Task: estimate the SCAN+rVV10 result for Ca2Al2O5 in Fmmm.
Answer: calculated E_g 4.0 eV

Task: estimate the r2SCAN+rVV10 result for rhombohedral Ti2PdN in R-3m, rhombohedral.
Answer: volume 13 Å^3/atom

Task: estimate the PBEsol result for Hg2Zn4SeTe5 in P3m1.
Answer: shear modulus (VRH average) 19.22 GPa, isotropic Young's modulus in the Voigt–Reuss–Hill (VRH) scheme 50.84 GPa, C11 75.10 GPa, C12 33.54 GPa, C13 31.06 GPa and C33 89.47 GPa

Q: What does vdW-DF2 give for tetragonal LaAgOSe in P4/nmm, tetragonal (uniaxial strain ∥ [001]: -1%) (remark: without LO-TO splitting)?
A: The highest optical phonon frequency at Γ is 404 1/cm.

Q: What does HISS give for tetragonal Y2CuAgC in P4/mmm, tetragonal?
A: The volume is 19 Å^3/atom.

Task: estimate the r2SCAN result for orthorhombic LaNi2PC in Cmcm, orthorhombic.
Answer: electronic density of states near the Fermi level (within about 0.2 eV) 0.778 states/eV per atom

Task: estimate the PET-OMat-S (machine-learned potential) result for tetragonal CaAuCuGe2 in I-4m2, tetragonal.
Answer: C44 24.11 GPa, Poisson's ratio (Voigt–Reuss–Hill average) 0.358, v_L (polycrystal) 3.672 km/s, isotropic aggregate V_S 1.725 km/s and elastic-constant Debye temperature T_D 214.9 K

Q: What does PET-OMat-S (machine-learned potential) give for monoclinic Zr4Ga3Si5 in Cm, monoclinic?
A: The volume is 17 Å^3/atom.

Task: estimate the OFR2 result for cubic Au2In in Fd-3m, cubic.
Answer: calculated E_g 0.0 eV

Q: What does r2SCAN give for tetragonal BeZn2CdTe4 in P-42m, tetragonal (cell parameters taken from BeMgZn2Te4)?
A: The lowest optical-branch frequency at the BZ center (negative for an imaginary mode) is 48.38 1/cm.

Task: estimate the PET-OMat-S (machine-learned potential) result for cubic Li2O in Fm-3m, cubic.
Answer: mean κ_lat (T = 300 K) 19.88 W m⁻¹ K⁻¹ and average κ_L at 300 K (isotopically pure) 20.57 W m⁻¹ K⁻¹

Q: What does PBEsol give for tetragonal Cs2SnCl5I in I4mm, tetragonal?
A: The elastic-constant Debye temperature T_D is 128.0 K.

Task: estimate the r2SCAN result for Ti2CO in P-3m1 (on the lattice of Ti2CN).
Answer: average nearest-neighbor distance ⟨d_NN⟩ 2.096 angstrom and ⟨d_NN⟩ (O site, 6-fold coordination) 2.158 angstrom

Q: What does rMGGAC give for trigonal BeSe in P-3m1, trigonal?
A: The calculated minimum vertical band gap is 5.269 eV.
When BeSe (zincblende, F-43m) is measured, the smallest direct gap is 5.5 eV (direct gap at zone centre).

Q: What does PBEsol give for orthorhombic GaAl2BSb4 in Pmm2, orthorhombic?
A: The lowest optical-branch frequency at the BZ center (negative for an imaginary mode) is 48.35 1/cm.

Q: What does r2SCAN give for Zr4Co4ZnAg in C2/m (remark: doubtful: the cells may be in different spin or electronic states, so their differences needn't come from the stated change)?
A: The electronic density of states near the Fermi level (within about 0.4 eV) is 0.876 states/eV per atom, the highest zone-center phonon frequency of the computed cell is 258.5 1/cm and the formation energy referenced to the Immm phases of Zr2Co2Ag and Zr2Co2Zn is 19.95 meV atom⁻¹.